Computed values

## Sr3Rh4As4 [I-43m]
DFT (r2SCAN) results
Rh 4d orbital occupancy per atom: 8.5
barycentre of the filled part of the Rh 4d band referenced to the Fermi energy: -2.87 eV
As 4s orbital occupancy per atom: 1.6
barycentre of the filled part of the As 4s band referenced to the Fermi energy: -11.88 eV
As 4p orbital occupancy per atom: 3.9
barycentre of the filled part of the As 4p band referenced to the Fermi energy: -4.04 eV